First-principles data

Ba<sub>2</sub>Au<sub>6</sub>ZnGa (R-3m) was studied in r²SCAN, where its density of states at the Fermi level equals 0.38 per eV per atom.